DFT results

When C6H6O2S (P2_1/c) is calculated with r2SCAN+rVV10, the electron band mass is 4.20 m_e. When CsRbAu2Se2 (Amm2) is calculated with r2SCAN+rVV10, the electron band mass is 0.42 m_e. When Cu2Mg3(AsO4)3 (C2/c) is calculated with r2SCAN, the electron band mass is 35.00 m_e. When Na3GaB4O9 (P21/m) is calculated with r2SCAN, the electron band mass is 0.60 m_e. We ran r2SCAN on Ba11(CN2)2N6 (P4_2/mnm) and found that its electron band mass is 0.67 m_e. We ran r2SCAN+U on Cs3V4O8(TeO3)2Cl (Pnnm) and found that its electron band mass is 9.20 m_e. We ran r2SCAN on KEu(SeO3)2 (C2/c) and found that its electron band mass is 46.00 m_e. When Cs2CaBr3Cl (Immm) is calculated with r2SCAN+rVV10, the electron band mass is 0.40 m_e.